Simulation summary

ZnAgPtSc(110) surface in F-43m, No. 216, slab thickness = 4.5 Å / DFT-PBEsol / near-Fermi-level density of states (DOS, window half-width ≈ 0.2 eV): 0.653 states/eV per atom
Ag4HfMg5(110) surface in P4/mmm, No. 123, slab thickness = 8.9 Å / DFT-r2SCAN / near-Fermi-level density of states (DOS, window half-width ≈ 0.2 eV): 0.520 states/eV per atom
AuCo2Hf2 in P4/mbm, No. 127 / DFT-HSE06 / near-Fermi-level density of states (DOS, window half-width ≈ 0.2 eV): 0.588 states/eV per atom
PtFe4(110) surface in I4/m, No. 87, slab thickness = 13.8 Å / DFT-HSE06 / near-Fermi-level density of states (DOS, window half-width ≈ 0.2 eV): 0.290 states/eV per atom / spin polarisation in the vicinity of the Fermi level: -14.29 % / max. atomic spin moment ms: 3.382 μ_B
V5Pd in C2/m, (010) surface, 9.1 Å film / DFT-r2SCAN / near-Fermi-level density of states (DOS, window half-width ≈ 0.2 eV): 1.208 states/eV per atom
Sn2BaGe2(100) surface in I4/mmm, No. 139, slab thickness = 7.4 Å / mBEEF (remark: doubtful) / near-Fermi-level density of states (DOS, window half-width ≈ 0.2 eV): 0.494 states/eV per atom
TiHf2Te6 in C2/m, No. 12, isolated sheet, 1 ML / DFT (LDA) / near-Fermi-level density of states (DOS, window half-width ≈ 0.2 eV): 0.358 states/eV per atom
Tm (thulium), slab cut parallel to the (001) plane, thickness ≈ 8 Å / DFT-PBEsol (remark: doubtful) / near-Fermi-level density of states (DOS, window half-width ≈ 0.2 eV): 11.28 states/eV per atom / spin polarisation in the vicinity of the Fermi level: -29.27 % / max. atomic spin moment ms: 1.288 μ_B
Hf3Zr2CN4 in I4/mmm, (110) surface, 4.5 Å film / DFT-r2SCAN / near-Fermi-level density of states (DOS, window half-width ≈ 0.2 eV): 0.450 states/eV per atom
Cu2Ni2Ru in R-3m, No. 166 / DFT-HSE06 / near-Fermi-level density of states (DOS, window half-width ≈ 0.2 eV): 0.460 states/eV per atom
AgMg3Sr4, slab cut parallel to the (110) plane, roughly 11 angstroms thick, using the ordered phase's crystallographic axes, outermost strontium atoms replaced by europium / DFT-PBEsol (remark: doubtful) / near-Fermi-level density of states (DOS, window half-width ≈ 0.2 eV): 0.989 states/eV per atom
Pt2TiZrSi2(010) surface in Pmc2_1, No. 26, slab thickness = 14.9 Å / r2SCAN+SOC / near-Fermi-level density of states (DOS, window half-width ≈ 0.2 eV): 0.539 states/eV per atom
LaMg5Sr4(101) surface in P4/mmm, No. 123, slab thickness = 12.0 Å / rMS-RPBEl / near-Fermi-level density of states (DOS, window half-width ≈ 0.2 eV): 1.037 states/eV per atom
Sc2TiZn3 in P4/mmm / DFT-HSE06 / near-Fermi-level density of states (DOS, window half-width ≈ 0.2 eV): 0.578 states/eV per atom
Rh3Cr2(101) surface in I4/mmm, No. 139, slab thickness = 7.8 Å / DFT-PBEsol (remark: doubtful) / near-Fermi-level density of states (DOS, window half-width ≈ 0.2 eV): 1.296 states/eV per atom / spin polarisation in the vicinity of the Fermi level: 11.81 % / max. atomic spin moment ms: 1.756 μ_B
Cu3Co2Ti3(10-10) surface in P-62m, No. 189, slab thickness = 16.8 Å / SCAN+rVV10 / near-Fermi-level density of states (DOS, window half-width ≈ 0.2 eV): 0.694 states/eV per atom